[r2SCAN] Ca₂LaBiO₆ (#148): density of states effective mass for electrons = 2.3 m0, effective density of states for electrons at T = 300 K = 8.8e+19 cm⁻³, E_CB2 − E_CB1 = 2.41 eV, valence-band hole effective mass = 4.5 m0, density of states effective mass of holes = 13 m0, valence-band effective DOS at 300 K = 1.1e+21 cm⁻³
[r2SCAN] Y₂Cu₃AuGe₄ (#115): Cu–Ge nearest-neighbor distance = 2.33 Å, Au–Ge nearest-neighbor distance = 2.54 Å, Y–Ge nearest-neighbor distance = 3.13 Å
[r2SCAN] BaInSi (Imma): Ba 5d contribution to N(EF) in states per eV per Ba atom = 0.37, In 5s contribution to N(EF) in states per eV per In atom = 0.041, In 5p contribution to N(EF) in states per eV per In atom = 0.33, Si 3p contribution to N(EF) in states per eV per Si atom = 0.16
[r2SCAN] Ra₂AmNbO₆ (#225): net magnetic moment μ = 0.60 Bohr magnetons per atom